compound  case  method  remark  infrared band strength per cell for out-of-plane polarisation [km/mol]
α-cristobalite SiO2(101) surface with 4.9 single silanol groups per nm²  band of the Si-O stretch of OH bonded to Si (mixed with the bend of OH bonded to Si; motion of the slab's own bonds; 9 modes per cell) at the reacting site before the step O-H* + Hf(OMe)4 → O-Hf(OMe)3* + MeOH, cell area 1.6 nm²  rev-vdW-DF2  not checked against measurements  610
(2×1) Si(001) with H termination everywhere else  band of the antisymmetric Si-H stretch of SiH3 bonded to Si (2 modes per cell) at the reacting site after the step SiH3CH3(g) → SiH3* + CH3* (at the two atoms of one dimer (bare Si and bare Si)), cell area 2.4 nm²  PBEsol  not checked against measurements; the product may have lower forms  1.9
amorphous InGaZnO4 with 6.9 OH per nm²  band of the symmetric Mo-O stretch of O bonded to Mo (one mode per cell) at the reacting site after the step O-H* + MoO2Cl2 → O-MoO2Cl* + HCl, 1.2 nm² cell  rev-vdW-DF2  not checked against measurements; one small patch, and a learned potential made the glass; the product may have lower forms  28
hydroxylated monoclinic HfO2(-111) with terminal and bridging OH densities of 2.3 and 2.3 nm⁻² respectively  band of the Si-O stretch of O bonded to three Hf and Si (one mode per cell) at the reacting site after the step O-H* + SiCl4 → O-SiCl3* + HCl, cell area 1.3 nm²  rev-vdW-DF2  not checked against measurements; the product may have lower forms  110